First-principles data

1. Mo self-diffusion along the coincidence interface of Mo(110) with two sheets of graphene, 16:22 coincidence cell, 6.2° rotation, graphene strained -0.1% and -2.6%: r²SCAN+rVV10 (remark: the same calculation in r2SCAN missed its lab check; an idealized interface) Mo vacancy migration energy along [-111] 1.73 eV, Mo vacancy migration energy along [1-12] 1.73 eV, self-interstitial migration barrier along [-111] (Mo) 0.79 eV, self-interstitial migration barrier along [1-12] (Mo) 0.79 eV